Task: estimate the r²SCAN result for NiAgIn4 (space group I422) (-0.5% biaxial strain in the (001) plane).
Answer: theoretical E_g 0.00 eV

Q: What does HSE06 give for lutetium niobate (space group P21, No. 4)?
A: The theoretical E_g is 4.22 eV.

Q: What does HSE06@PBE give for beta-Si3N4 (space group P63/m)?
A: The theoretical E_g is 5.72 eV.
Experiment gives Si3N4 (amorphous) a band gap of 5.0 eV (298 K).

Q: What does HSEsol give for ordered Ba0.5Sr0.5Hf0.5Zr0.5O3 (space group F-43m, No. 216)?
A: The theoretical E_g is 4.93 eV.

Q: What does PBE give for Si2GeO6 (space group C2, No. 5)?
A: The theoretical E_g is 4.56 eV.

Task: estimate the LDA result for MgZnO2 (space group C2/m).
Answer: theoretical E_g 1.99 eV
In the lab, Mg0.5Zn0.5O (alloy) shows a band gap of 4.5 eV (film).

Task: estimate the PBEsol result for LaYGa2O6 (space group P3m1).
Answer: theoretical E_g 1.22 eV

Q: What does LDA give for B3SbN2As2 (space group P3m1) (on the lattice of B3AlN2As2)?
A: The theoretical E_g is 0.00 eV.